Calculated properties

## chalcopyrite CuGaSe₂, (001) plane strained biaxially by +1.5%
PBE results
softest optical mode frequency at q = 0 (negative if unstable): 61.98 cm^-1

## B4 MgSe
PBE results
elastic stiffness coefficient c33: 69.30 GPa
elastic stiffness coefficient c44: 14.67 GPa
Poisson's ratio (Voigt–Reuss–Hill average): 0.343
polycrystalline P-wave velocity: 4.567 km s⁻¹
transverse wave speed c_T in a polycrystalline solid: 2.232 km s⁻¹
Debye temperature derived from elastic moduli: 249.2 K